Computed values

MeSH adsorbed on bare θ-TaN(0001), ending in Ta, undissociated, 1.12 molecules/nm² by vdW-DF2 (remark: the surface is metastable, as it has a lower form; at best metastable, as a reacted form is lower in r2SCAN+rVV10) → shortest bond from adsorbate S to surface Ta 2.54 Å